Calculated properties

## PtCu5 [C2/m]
DFT (PBEsol) results
formation energy: -0.1 eV/atom

## V6Cr4MoIn [Immm]
HSE06 hybrid DFT results
formation energy: 0.3 eV/atom

## La6AgAuO12 [C2/m]
r2SCAN meta-GGA results
formation energy: -3.0 eV/atom

## Ni3Pt3Al2 [Fmmm]
r2SCAN meta-GGA results
formation energy: -0.6 eV/atom